According to r2SCAN+rVV10, monolayer TiOF2 in the NbOI2 structure (geometry optimization started from a polar phase) (remark: not checked against measurements; the polar form is unstable; another form is lower than the polar one) has a min. Ti-O bond length (Ti CN 6) of 1.68 Å, a longest Ti-O distance for 6-coordinate Ti of 2.05 Å and a Ti–F separation, Ti with coordination 6 of 1.97 Å.